DFT results

At the r²SCAN+D3(BJ) level, tetragonal Ag4BiO4S4Sb3 [I4mm, no. 107] shows a me* of 0.27 m_e.

At the DFT-LDA level, Ti4CrN4 [I4/m] shows an electronic DOS in a window of about ±0.4 eV centered on the Fermi energy of 0.454 states/eV per atom, a near-EF spin polarization of -10.07 % and a highest spin moment of any atom of 0.557 Bohr magnetons.

At the r2SCAN meta-GGA level, the (010) monoclinic Cd2P4Sr3 surface [C2/m, no. 12] (6.4 Å film) (remark: doubtful: the cells may differ in a second way, such as a distortion that only some of them made, so their differences needn't come from the stated change) shows a specific surface energy of 0.9 J/m².

According to HSE06 hybrid DFT, a neutral missing carbon atom in monoclinic CSi5Sn2 [Pm, no. 6] (32-atom cell) has an electronic DOS in a window of about ±0.4 eV centered on the Fermi energy of 0.148 states/eV per atom.

According to DFT (PBEsol), gallium at the magnesium position (site 1 of 2) in orthorhombic Mg3Pb5S8 [Amm2, no. 38] (1 in 6) (remark: doubtful: it relaxed to a cell whose proportions differ from the given one's by over 8%) has a calculated widest DOS gap near the Fermi level EF of 0.367 eV and a calculated highest occupied to lowest unoccupied eigenvalue gap of 0.000 eV.

At the DFT (PBEsol) level, the (10-11) surface of Li2CeN2 [P-3m1] (5.4 Å film) shows a specific surface energy of 0.8 J/m².

According to r2SCAN meta-GGA, Sc substituting for Zr in Zr2Ir6B [P4/mmm] (1 in 8) has a lattice parameter along the a axis of 4.077 Å, a lattice parameter c of 7.958 Å, an average bond length at the dopant site (12 nearest neighbors) of 2.865 Å and a ΔV/V (per-atom volumes) of -0.291 %.

According to r2SCAN meta-GGA, the (001) surface of Tm [Fm-3m] (7.5 Å film) has a magnetic moment of 1.5 Bohr magnetons per atom.

According to DFT (PBEsol), a slab cut parallel to the (100) plane of Cs3I5Rb2 (about 8 Å thick ({211} on the underlying cubic axes)) has an IP of 4.7 eV.

According to HSE06 hybrid DFT, hexagonal Ba4GaGe7 [P-6m2, no. 187] has an atomic volume of 28 A^3/atom.

At the r²SCAN+D3(BJ) level, monoclinic BiCGeSc4 [P2_1/m, no. 11] shows an electronic DOS in a window of about ±0.4 eV centered on the Fermi energy of 0.584 states/eV per atom.

According to HSE06 hybrid DFT, the (010) monoclinic Cl2HgO2Pb2 surface [C2/m, no. 12] (5.8 Å film) has a calculated minimum vertical band gap of 3.484 eV.